Ag1 Ge1 O5 Sb1 (C2/c) by HSE06 hybrid DFT => high-frequency dielectric constant 3.67, n 1.92, optical birefringence 0.051, optical reflectivity at photon energies below Eg 0.099, electronic part of the polarisability (αel) 11.4 Å³ per formula unit
C3 Ca2 K2 O9 (R3) by HSE06 hybrid DFT => high-frequency dielectric constant 2.43, n 1.56, optical birefringence 0.017, optical reflectivity at photon energies below Eg 0.048, electronic part of the polarisability (αel) 16.3 Å³ per formula unit
LaPN2 (C2/c) by HSE06 hybrid DFT => high-frequency dielectric constant 5.33, n 2.31, optical birefringence 0.446, optical reflectivity at photon energies below Eg 0.156, electronic part of the polarisability (αel) 9.88 Å³ per formula unit
Cs1 F5 Ni1 Pd1 (Imma) by HSE06 hybrid DFT => high-frequency dielectric constant 2.61, n 1.62, optical birefringence 0.043, optical reflectivity at photon energies below Eg 0.055, electronic part of the polarisability (αel) 10.7 Å³ per formula unit